Task: estimate the LAK on r2SCAN geometries result for an O atom (bonded to 1 In, 1 Ga and 1 Zn; 3.37 Å from the defect) at an O vacancy (charge +2; the missing O was bonded to 1 In, 1 Ga and 1 Zn; nearest metals Ga at 2.1 Å, In at 2.4 Å, Zn at 2.4 Å, Zn at 2.8 Å and In at 3.2 Å) in underdense amorphous InGaZnO<sub>4</sub> of density 5.24 g/cm³ (remark: such values missed their lab check; a learned potential made the glass).
Answer: ¹⁷O quadrupole coupling constant (C_Q) 4.62 MHz

Q: What does HSE06 hybrid DFT give for the H<sub>i</sub>-N<sub>S</sub> associate in 2H-MoS<sub>2</sub> (2H polytype, at the measured lattice, charge 0, C3v symmetry, local vibrational mode: the highest of 5, mainly a stretch of N-H)?
A: The mode frequency (harmonic) is 3512 1/cm.

Task: estimate the B2GP-PLYP-D3(BJ)//ωB97X-D3(BJ) result for the gas-phase dissociative electron attachment e⁻ + i-C4H10 → tBu⁻ + H (parent molecule: isobutane) (remark: not checked against measurements).
Answer: thermodynamic energy threshold E<sub>thr</sub> at 0 K 4.12 eV

Task: estimate the HSE06 hybrid DFT result for Zr<sub>Al</sub> in w-AlN (remark: less sure for a partly filled d or f shell; the host's gap may be too narrow; this method missed its lab check).
Answer: charge-state transition level (+1/0) referenced to the VBM 4.57 eV, donor ionization energy (+1/0) 1.02 eV, acceptor ionization energy (0/−1) 5.21 eV and charge-state transition level (0/−1) under the CBM 0.39 eV

Q: What does HSE06 hybrid DFT give for rock-salt YS (Fm-3m) (remark: not checked against measurements)?
A: The A<sub>FS</sub> (sum of spin-up and spin-down) is 30.4 Å⁻², the mean Fermi velocity v<sub>F</sub> is 10.7 ×10⁵ m/s and the density of states at the Fermi level is 0.416 states/(eV atom).

Task: estimate the LAK with a full core hole on r2SCAN geometries result for an O atom (neighbours Zn at 1.91 Å (which has 3 O), Zn at 2.01 Å (4 O), Zn at 2.08 Å (4 O), Zn at 2.11 Å (4 O), Zn at 2.47 Å (5 O)) in non-crystalline In-Zn oxide of metal composition In:Zn = 1:3 (sample 3, generated by quenching, no defect introduced, smeared by 1 eV, energy axis anchored to the peak position measured for ZnO) (remark: such values missed their lab check; a learned potential made the glass).
Answer: O K-edge absorption onset at a cross section of 0.25 Mb 531.74 eV, centre of gravity of the oxygen K-edge X-ray absorption spectrum over 528–548 eV 538.44 eV, energy of the 1st of 3 peaks in the oxygen K-edge X-ray absorption spectrum 533.4 eV, hν at the 2nd of 3 O K-edge absorption maxima 543.1 eV and photon energy at the 3rd of 3 O K-edge absorption maxima 547.2 eV

Q: What does scalar-relativistic Hartree-Fock give for an isolated pair of neutral Nb and Ag atoms (lowest electronic state found, relative to the separate atoms) (remark: not checked against measurements)?
A: The potential energy of interaction with the atoms 1.3 Å apart is 56.14 eV, the potential energy of interaction with the atoms 1.4 Å apart is 37.76 eV, the potential energy of interaction with the atoms 1.5 Å apart is 25.89 eV, the potential energy of interaction with the atoms 1.6 Å apart is 18.05 eV, the potential energy of interaction with the atoms 1.8 Å apart is 8.878 eV and the potential energy of interaction with the atoms 2 Å apart is 4.271 eV.

Task: estimate the B2GP-PLYP-D3(BJ)//ωB97X-D3(BJ) result for gaseous TiH⁺ (triplet, cation of: titanium monohydride) (remark: the singlet is spin-contaminated, so the true gap is probably about twice this).
Answer: electronic energy difference (singlet minus triplet) 0.54 eV

Q: What does ωB97M-V//ωB97X-D3(BJ) give for the gas-phase dissociative electron attachment e⁻ + WO2(OEt)2 → WO2(OEt) + OEt⁻ (remark: not checked against measurements)?
A: The thermodynamic energy threshold E<sub>thr</sub> at 0 K is 2.98 eV.

Q: What does transition-state theory with Eckart tunneling on PBE0-D3(BJ)//ωB97X-D3(BJ) give for the gas-phase silylation SiH3I + SiH4 → Si2H6 + HI (remark: not checked against measurements)?
A: The log10 of the bimolecular rate constant in cm³/(molecule·s) at 100 °C (high-pressure limit) is -39.1, the log10 of the bimolecular rate constant in cm³/(molecule·s) at 200 °C (high-pressure limit) is -33.4, the log10 of the bimolecular rate constant in cm³/(molecule·s) at 300 °C (high-pressure limit) is -29.6 and the log10 of the bimolecular rate constant in cm³/(molecule·s) at 400 °C (high-pressure limit) is -26.9.

Task: estimate the LAK on r2SCAN geometries result for an O atom (bonded to 3 In; 3.18 Å from the defect) at an O vacancy (charge +2; the missing O was bonded to 2 In and 1 Ga; nearest metals In at 2.1 Å, Ga at 2.4 Å, In at 2.8 Å, In at 3.1 Å and In at 3.5 Å) in amorphous In-Ga oxide (In:Ga = 3:1) (remark: such values missed their lab check; a learned potential made the glass; includes a lasting rearrangement of the glass).
Answer: ¹⁷O quadrupole coupling constant (C_Q) 5.94 MHz

Q: What does r2SCAN ΔSCF give for F<sub>O</sub> in alpha-Al<sub>2</sub>O<sub>3</sub> (R-3c, no. 167) (charge -1, atom: Al with 4 O at 1.86 to 2.42 Å and 1 F at 1.91 Å, 1.5 Å from the defect) (remark: such values missed their lab check, which had only other elements)?
A: The E<sub>B</sub>(Al 2p) − E<sub>B</sub>(Al 2p, perfect crystal) is -1.01 eV, the initial-state component of the aluminum 2p XPS chemical shift, referenced to the defect-free host is -0.38 eV and the final-state term of the Al 2p CLS (referenced to the defect-free bulk) is -0.63 eV.

Q: What does r2SCAN + a Boltzmann size-effect model give for C15 TiCr<sub>2</sub> ((110) surface orientation, [1-10] transport direction, no grain boundaries, purely diffuse surface scattering) (remark: not checked against measurements; its bulk resistivity comes from a calculation that missed its lab check)?
A: The resistivity at 295 K for a film thickness of 5 nm is 26.1 μΩ cm, the resistivity at 295 K for a film thickness of 10 nm is 20.2 μΩ cm and the resistivity at 295 K for a film thickness of 20 nm is 17.0 μΩ cm.

Q: What does r2SCAN+rVV10 give for Ga-doped polar orthorhombic Hf<sub>0.5</sub>Zr<sub>0.5</sub>O<sub>2</sub> (Pca2₁) with Ga on 6.25% of cation sites and charge-compensating vacancies on 1.56% of O sites (biaxially strained (-3%) (001) film, single Hf<sub>15</sub>Zr<sub>15</sub>Ga<sub>2</sub>O<sub>63</sub> SQS, coherent polarization reversal by exchange of the polar and nonpolar spacer layers) (remark: not checked against measurements)?
A: The energy barrier to polarisation reversal, ΔE<sub>b</sub> is 57.0 meV per formula unit, the energy difference between the reversed and initial states at fixed dopant positions is 32.3 meV per formula unit and the P<sub>sp</sub> (half the switching charge along c) is 54.7 μC/cm².

Q: What does rev-vdW-DF2 give for the band of the rock of SiH2 bonded to I and O (mixed with the twist of SiH2 bonded to I and O; skeletal bend at SiH2 bonded to I and O; one mode per cell) at the reacting site before the step O-SiH2I* + H2O → O-SiH2(OH)* + HI (earlier: SiH2I2 binds at O-H and loses I as HI) on SiO<sub>2</sub>(101) (α-cristobalite, 4.9 single silanols/nm²) (simulation cell of 1.6 nm²) (remark: not checked against measurements)?
A: The infrared intensity per cell for polarization perpendicular to the surface is 2.6 km/mol.

Q: What does PBE0-D3(BJ) on r2SCAN+rVV10 geometries give for the reaction Si-O + H2O → Si-OH + H-O of one molecule with one Si-O bond in BPSG with an atomic ratio B:P:Si = 3:2:14 (modeled as Si<sub>28</sub>B<sub>6</sub>P<sub>4</sub>O<sub>75</sub>) (mean of representative bonds, n = 3) (remark: the same calculation in r2SCAN+rVV10 missed its lab check on reaction energies; the glass is a bond-switching model)?
A: The reaction energy ΔE referenced to the isolated molecule and the bare glass, negative if favorable is 0.37 eV.